Simulation summary

When Zr$_{2}$CuAcN$_{4}$ (Cmcm) is calculated with r2SCAN shifted to the HSE06 gap, the calculated absorption onset energy minus bandgap is 0.08 eV, the energy at which direct absorption first reaches 10 per micrometre is 1.62 eV, the direct absorption coefficient at 589 nm is 7.4 per μm and the η$_{max}$ of an ideal 0.5 μm thick solar cell (direct transitions only) is 25.0 %.